First-principles data

Co₄NiPt₃B₄ (space group Amm2, #38) by PBE (remark: doubtful: the average over energy may be far from the value at the Fermi level itself, and can even change the other way) -> DOS within ~0.4 eV of EF 0.766 states/eV per atom, spin polarisation of the electronic states near the Fermi level -39.51 %
Si3C (space group P3m1), neutral Si vacancy (site 1 of 9), 36-atom cell, C-rich by PET-MAD-S 1.6 (machine-learned potential) -> E_f -0.04 eV
CsRbSnCl₆ (space group F4̄3m, #216) by PBEsol -> static dielectric constant 7.4
ordered Hg₀.₅Zn₀.₅S (space group R3m, #160) by MACE-MPA-0+D3(BJ) (machine-learned potential) -> enthalpy of formation -0.50 eV atom⁻¹